When Hf2ZrGeO8 (C222) is calculated with r²SCAN, the mass per unit volume is 6.863 g/cm^3, the mean nearest-neighbour distance is 1.974 Å, the unit-cell edge length a is 5.521 Å, the cell length b is 10.27 Å, the unit-cell edge length c is 5.538 Å and the Ge-site bond length averaged over the 6 nearest neighbours is 1.928 Å. When Y3InO (Pm-3m) is calculated with PBEsol, the mass per unit volume is 6.283 g/cm^3, the mean nearest-neighbour distance is 2.555 Å, the unit-cell edge length a is 4.719 Å and the Y-site bond length averaged over the 2 nearest neighbours is 2.359 Å. We ran PBEsol on orthorhombic silver nickel oxide AgNiO₄ (Amm2, orthorhombic) and found that its mass per unit volume is 6.244 g/cm^3, its mean nearest-neighbour distance is 1.944 Å, its unit-cell edge length a is 4.156 Å, its cell length b is 2.864 Å, its unit-cell edge length c is 10.30 Å and its Ni-site bond length averaged over the 4 nearest neighbours is 1.858 Å. When hexagonal iron ditelluride (P6₃/mmc, hexagonal) is calculated with rev-vdW-DF2, the mass per unit volume is 7.308 g/cm^3, the mean nearest-neighbour distance is 2.606 Å, the unit-cell edge length a is 3.592 Å, the unit-cell edge length c is 12.65 Å and the d_min(Fe–any atom) is 2.606 Å. In the lab, FeTe2 (frohbergite, Pnnm) shows a density of 8.092 g/cm³ (298 K, X-ray cell volume). When cubic dimercury oxide (Pn-3m, cubic) is calculated with LDA, the mass per unit volume is 10.59 g/cm^3, the mean nearest-neighbour distance is 2.198 Å, the unit-cell edge length a is 5.077 Å and the Hg-site bond length averaged over the 2 nearest neighbours is 2.198 Å. We ran PBE on trigonal ordered Mg₀.₂₅Cd₀.₇₅Se (P3m1, trigonal) and found that its mass per unit volume is 4.832 g/cm^3, its mean nearest-neighbour distance is 2.651 Å, its unit-cell edge length a is 4.355 Å, its unit-cell edge length c is 14.17 Å and its Se-site bond length averaged over the 4 nearest neighbours is 2.664 Å. We ran r²SCAN on orthorhombic niobium molybdenum oxide Nb₃MoO₈ (Cmmm, orthorhombic) and found that its mass per unit volume is 5.921 g/cm^3, its mean nearest-neighbour distance is 2.010 Å, its unit-cell edge length a is 6.888 Å, its cell length b is 6.924 Å, its unit-cell edge length c is 5.911 Å and its Mo-site bond length averaged over the 6 nearest neighbours is 2.082 Å. We ran PBEsol on tetragonal gold silver antimonide AuAgSb (P4/nmm, tetragonal) and found that its mass per unit volume is 11.42 g/cm^3, its mean nearest-neighbour distance is 2.790 Å, its unit-cell edge length a is 4.362 Å, its unit-cell edge length c is 6.522 Å and its Ag-site bond length averaged over the 9 nearest neighbours is 2.950 Å. When cubic TaBiBa₂O₆ (Fm-3m, cubic) (+1% uniaxial deformation along [001]) is calculated with PBE, the mass per unit volume is 7.685 g/cm^3, the mean nearest-neighbour distance is 2.250 Å, the shortest O–X distance (X in the first shell) is 2.000 Å, the longest O bond length in the first coordination shell is 2.016 Å and the average Poisson strain is -0.207 %. When orthorhombic ordered Ta₀.₅Nb₀.₅P (Fmm2, orthorhombic) is calculated with PBEsol, the mass per unit volume is 8.963 g/cm^3, the mean nearest-neighbour distance is 2.521 Å, the unit-cell edge length a is 6.639 Å, the cell length b is 13.16 Å and the unit-cell edge length c is 11.40 Å. We ran PBEsol on monoclinic iridium palladium nickel silicide IrPdNi₂Si₄ (Pm, monoclinic) and found that its mass per unit volume is 8.318 g/cm^3, its mean nearest-neighbour distance is 2.330 Å, its unit-cell edge length a is 5.264 Å, its cell length b is 3.401 Å, its unit-cell edge length c is 5.893 Å and its β angle of the conventional unit cell is 90.26 °. We ran PBE on tetragonal magnesium metastannate (I4/mcm, tetragonal) and found that its mass per unit volume is 5.181 g/cm^3, its mean nearest-neighbour distance is 2.096 Å, its unit-cell edge length a is 5.565 Å, its unit-cell edge length c is 7.909 Å and its Sn-site bond length averaged over the 6 nearest neighbours is 2.053 Å.